Simulation summary

compound & symmetry & system & method & result \\
\hline
MnPd15AsS15 & #1 & - & r²SCAN & bulk modulus B0 117 GPa \\
Th3UC4 (thorium uranium carbide) & #65 & (2 0 1) surface & GGA-PBEsol & surface energy σ 1.15 J/m^2 \\